TlLaS2O6 (space group #15) / DFT (r2SCAN) / average Bader volume of Tl: 30.9 Å³ / average Bader volume of La: 18.3 Å³ / average Bader volume of S: 12.4 Å³ / average Bader volume of O: 16.3 Å³
TiAlLa3Se7 (space group #173) / r2SCAN+rVV10 / average Bader volume of La: 21.7 Å³ / average Bader volume of Al: 5.9 Å³ / average Bader volume of Ti: 11.6 Å³ / average Bader volume of Se: 32.2 Å³
Sn2Bi2S5 (space group #164) / r2SCAN+rVV10 / average Bader volume of Bi: 22.7 Å³ / average Bader volume of Sn: 21.8 Å³ / average Bader volume of S: 27.8 Å³
Pa3As4 (space group #220) / DFT (r2SCAN) / average Bader volume of Pa: 20.9 Å³ / average Bader volume of As: 24.1 Å³
FeCu4Au5 (space group P4/mmm) / DFT (r2SCAN) / average Bader volume of Fe: 11.1 Å³ / average Bader volume of Cu: 11.1 Å³ / average Bader volume of Au: 18.2 Å³
AuPt2Mg3La3 (space group #189) / DFT (r2SCAN) / average Bader volume of La: 23.6 Å³ / average Bader volume of Mg: 8.7 Å³ / average Bader volume of Pt: 37.3 Å³ / average Bader volume of Au: 44.9 Å³
LaRaBr4 (space group #15) / r2SCAN+rVV10 / average Bader volume of Ra: 31.5 Å³ / average Bader volume of La: 23.1 Å³ / average Bader volume of Br: 37.5 Å³
SnRhCa2O6 (space group #14) / DFT (r2SCAN) / average Bader volume of Ca: 11.3 Å³ / average Bader volume of Rh: 10.9 Å³ / average Bader volume of Sn: 9.8 Å³ / average Bader volume of O: 12.6 Å³
ScHoO2Se (space group #11) / DFT (r2SCAN) / average Bader volume of Ho: 14.0 Å³ / average Bader volume of Sc: 9.7 Å³ / average Bader volume of O: 13.0 Å³ / average Bader volume of Se: 35.0 Å³
Zr5GeSb3 (space group #193) / DFT (r2SCAN) / average Bader volume of Zr: 16.2 Å³ / average Bader volume of Ge: 21.6 Å³ / average Bader volume of Sb: 29.4 Å³
BeZnTe2 (space group #31) / r2SCAN+rVV10 / average Bader volume of Zn: 16.4 Å³ / average Bader volume of Be: 3.1 Å³ / average Bader volume of Te: 40.5 Å³
C16H14N6O (space group #2) / r2SCAN+rVV10 / average Bader volume of C: 10.5 Å³ / average Bader volume of H: 5.8 Å³ / average Bader volume of O: 16.7 Å³ / average Bader volume of N: 11.7 Å³
AgInSn2 (space group R3m) / DFT (r2SCAN) / average Bader volume of Ag: 22.2 Å³ / average Bader volume of In: 26.6 Å³ / average Bader volume of Sn: 27.8 Å³
VCaTlBr6 (space group #15) / r2SCAN+U+rVV10 / average Bader volume of Tl: 32.3 Å³ / average Bader volume of Ca: 13.7 Å³ / average Bader volume of V: 10.4 Å³ / average Bader volume of Br: 39.1 Å³
Ac2H4Se (space group #166) / DFT (r2SCAN) / average Bader volume of Ac: 23.9 Å³ / average Bader volume of H: 10.3 Å³ / average Bader volume of Se: 33.1 Å³
PtRuCrW (space group #47) / DFT (r2SCAN) / average Bader volume of W: 14.0 Å³ / average Bader volume of Cr: 9.7 Å³ / average Bader volume of Ru: 15.1 Å³ / average Bader volume of Pt: 17.9 Å³